First-principles data

crystal, case, theory, remark, band center of the minority-spin Nb d impurity band in the conduction band relative to E_VBM [eV], bottom of the minority-spin Nb d level in the conduction band above the valence band edge [eV], upper edge of the minority-spin niobium d level in the conduction band above the valence-band maximum [eV], occupancy of the minority-spin Nb d level in the conduction band [%], share on Nb of the minority-spin Nb d level in the conduction band [%]
HfS2 (P-3m1) with Nb on 11.1% of the Hf sites (1.7×10²¹ cm⁻³), "bulk layered crystal, periodic array of neutral dopants, at the undoped r2SCAN+rVV10 lattice, no spin-orbit coupling", TASK on r2SCAN+rVV10 geometries, not checked against measurements; its carriers are neither clearly free nor bound, 2.19, 1.80, 2.82, 0.0, 45